First-principles data

HfZrTiTe6 (space group #156), neutral vacancy on the Te sublattice (site 1 of 6), 36-site supercell by HSE06+D3(BJ) -> DOS within ~0.4 eV of EF 0.311 states/eV per atom
Ti2AgAl3 (space group #166), Si at the Al position, substitution level 1/12 by HSE -> DOS within ~0.4 eV of EF 0.351 states/eV per atom, spin polarisation near the Fermi level -34.58 %, highest spin moment of any atom 1.058 μB
Cr3Ru (space group #123), W at the Cr position (13-fold site), substitution level 1/24 by optB86b-vdW -> DOS within ~0.4 eV of EF 1.106 states/eV per atom, spin polarisation near the Fermi level 10.59 %, total spin magnetic moment of the cell 6.912 μB, highest spin moment of any atom 0.712 μB
Rh3BSn (space group #140), Sb at the Sn position, substitution level 1/6 by r²SCAN -> DOS within ~0.4 eV of EF 0.441 states/eV per atom